1. TiSn2S3Se3 in R3: r²SCAN+D3(BJ) calculated lowest direct band-gap energy E_dir 0.758 eV